## OH-terminated amorphous SiO2 (4.1 OH nm⁻²), HfCl4 adsorbed on a full inhibitor layer of HCOOH (bound by HCOOH + OH* → CHO2* + H2O; 4.1 per nm²), less one molecule per cell,, surface cell area 1.45 nm²
transition-state theory on r2SCAN+rVV10 results
remark: not checked against measurements; one patch of a glass that a learned potential made; the slab has a lower form; with estimated vibrations
Arrhenius activation energy of molecular desorption at 250 °C: 1.19 eV
log₁₀ of the Arrhenius prefactor for desorption of the intact molecule, in s⁻¹, at 250 °C: 17.8
common logarithm of k_des in s⁻¹ for the molecularly adsorbed species leaving intact at 150 °C: 3.6
common logarithm of k_des in s⁻¹ for the molecularly adsorbed species leaving intact at 250 °C: 6.3
common logarithm of k_des in s⁻¹ for the molecularly adsorbed species leaving intact at 350 °C: 8.1